We ran PBEsol on MnCu4Hg5 in P4/mmm, no. 123 and found that its magnetic moment per atom is 0.37 μ_B/atom.
We ran PBEsol on Hf2Nb2WC5 in R3m, no. 160 (+1.6% biaxial strain in (0001), no Poisson relaxation) and found that its density of electronic states g(E) within roughly 0.2 eV on either side of the Fermi level is 0.275 states/eV per atom, its E_strain is 12.70 meV/atom and its ⟨σ_∥⟩ (tension positive) is 10.80 GPa.